DFT results

on Ru(10-11), the step SiHOC(CH3)(CHC(CH3)(O))(a) → acac(a) + SiH(a), acac: acetylacetonate / RPBE//rev-vdW-DF2 / barrier height from the adsorbed reactant to the transition state 0.52 eV
breakup of surface-bound (CH3)2NNH2 into adsorbed N(CH3)2 and NH2 fragments on the (111) face of iridium already carrying 7.8 CO per square nanometer, lateral cell area: 1.03 nm² / RPBE//rev-vdW-DF2 (remark: the layer rearranges into a higher form than its reference, and a lower one may exist; the reactant is unbound in this method, so this means little) / barrier height from the adsorbed reactant to the transition state 0.92 eV